First-principles data

Q: What does SevenNet-0 (machine-learned potential) give for rhombohedral Ca4 Hf1 O6 (R$\bar{3}$c)?
A: The heat of formation is -3.08 eV/atom.

Q: What does DFT-PBEsol give for orthorhombic Mo1 Si6 Ta2 (Immm) (remark: doubtful: it includes the strain energy of another functional's geometry)?
A: The heat of formation is -0.53 eV/atom.

Q: What does DFT-PBEsol give for LiHgPO4 (Pnma)?
A: The heat of formation is -1.82 eV/atom.

Q: What does vdW-DF-cx give for trigonal Al4 Ga1 N12 P7 (P3m1) (remark: doubtful: it includes the strain energy of another functional's geometry)?
A: The heat of formation is -0.25 eV/atom.

Q: What does SevenNet-l3i5 (machine-learned potential) give for monoclinic Ni1 Ru1 Si2 (P2$_1$)?
A: The heat of formation is -0.59 eV/atom.

Task: estimate the MACE-MPA-0 (machine-learned potential) result for cubic Ac2 Sn1 Zn1 (Fm$\bar{3}$m).
Answer: heat of formation -0.45 eV/atom

Task: estimate the DFT (LDA) result for trigonal Hg3 S2 Se1 (P3m1).
Answer: heat of formation -0.26 eV/atom

Q: What does DFT-PBEsol give for monoclinic Cl8 Hg2 K1 Y1 (Cm)?
A: The heat of formation is -1.37 eV/atom.

Task: estimate the DFT-PBE result for orthorhombic C3 Ni1 V3 (Cmcm).
Answer: heat of formation -0.07 eV/atom

Q: What does DFT-PBEsol give for tetragonal Ge1 Hf1 Li1 (I4/mmm)?
A: The heat of formation is -0.56 eV/atom.

Task: estimate the DFT-PBEsol result for tetragonal As1 Lu1 Pb2 S6 (P4/mmm).
Answer: heat of formation -0.37 eV/atom

Task: estimate the rev-vdW-DF2 result for hexagonal ordered W$_{0.5}$Mo$_{0.5}$SSe (P$\bar{6}$m2).
Answer: heat of formation -0.80 eV/atom

Q: What does DFT (LDA) give for tetragonal Co1 Fe4 (I4/mmm) (remark: doubtful: it includes the strain energy of another functional's geometry)?
A: The heat of formation is -0.02 eV/atom.

Task: estimate the revTPSS result for tetragonal Nb1 O6 Sb1 Sr2 (I4/m).
Answer: heat of formation -2.40 eV/atom

Q: What does DFT-PBE give for orthorhombic As2 Er3 Ni6 P4 (Immm)?
A: The heat of formation is -0.92 eV/atom.

Q: What does MACE-MPA-0+D3(BJ) (machine-learned potential) give for tetragonal Bi1 Li1 O6 Zr2 (P4/mmm)?
A: The heat of formation is -2.57 eV/atom.

Q: What does AM05 give for orthorhombic Hg2 Mg1 O3 (Cmc2$_1$)?
A: The heat of formation is -1.24 eV/atom.

Task: estimate the SevenNet-0 (machine-learned potential) result for Sb4NI (P3m1) (remark: doubtful: it includes the strain energy of another functional's geometry).
Answer: heat of formation 0.29 eV/atom

Q: What does SevenNet-0+D3(BJ) (machine-learned potential) give for monoclinic ordered In$_{0.25}$Ga$_{0.75}$As (Cm) (ordering with Cm symmetry, 46% of pairs unlike)?
A: The heat of formation is -0.26 eV/atom.

Q: What does SevenNet-l3i5 (machine-learned potential) give for orthorhombic Al1 Nb1 O6 Pb2 (Pmm2)?
A: The heat of formation is -2.08 eV/atom.

Task: estimate the RPBE result for SiCO4 (Cc).
Answer: heat of formation -1.55 eV/atom

Q: What does DFT-r2SCAN give for tetragonal La4 O10 Pt3 (I4/mmm) (remark: doubtful: it includes the strain energy of another functional's geometry)?
A: The heat of formation is -2.14 eV/atom.

Q: What does DFT-PBEsol give for tetragonal N2 Nb1 Zr1 (P4/mmm)?
A: The heat of formation is -1.58 eV/atom.

Q: What does PET-OMAD-S (machine-learned potential) give for cubic Mg4 N4 Zr1 (P$\bar{4}$3m)?
A: The heat of formation is -0.82 eV/atom.

Task: estimate the vdW-DF result for HgPbS2 (P-6m2) (remark: doubtful: it includes the strain energy of another functional's geometry).
Answer: heat of formation -0.29 eV/atom

Q: What does revPBE give for orthorhombic Hf2 K1 O6 Y1 (Amm2)?
A: The heat of formation is -3.08 eV/atom.

Q: What does revTPSS give for rhombohedral ordered Al$_{0.5}$In$_{1.5}$O$_3$ (R32) (ordering with R3 symmetry, 38% of pairs unlike) (remark: doubtful: it includes the strain energy of another functional's geometry)?
A: The heat of formation is -1.92 eV/atom.

Task: estimate the DFT-PBEsol result for Fe2OSe (R-3m) (remark: not the ground state).
Answer: heat of formation -0.35 eV/atom

Q: What does DFT-r2SCAN give for monoclinic Cd1 Hf1 O3 (Cm) (remark: doubtful: it includes the strain energy of another functional's geometry)?
A: The heat of formation is -2.66 eV/atom.

Q: What does DFT-PBEsol give for monoclinic Co3 Pt1 Si2 V2 (Pm)?
A: The heat of formation is -0.38 eV/atom.

Task: estimate the PBE+U result for cubic Ir4 Mg1 Ni3 O12 (Im$\bar{3}$).
Answer: heat of formation -1.19 eV/atom

Q: What does DFT-PBEsol give for Ga2AlAsSb2 (Imm2)?
A: The heat of formation is -0.19 eV/atom.